First-principles data

DFT-HSE06 run on Hf2Sn2S7Se in Cm, uniaxial strain ε = +3% along [001] finished: calculated smallest direct gap = 0.776 eV
PBEsol+U run on MgTiO3 in R3m finished: calculated smallest direct gap = 3.198 eV [experimental value: MgTiO3 (geikielite, R-3): band gap = 3.7 eV]
GW (G₀W₀@PBEsol) run on TiSiC2 in P63mc, on the lattice of HfSiC2 finished: calculated smallest direct gap = 1.769 eV
HSE06@PBE run on HfZrN2O in Cm finished: calculated smallest direct gap = 3.330 eV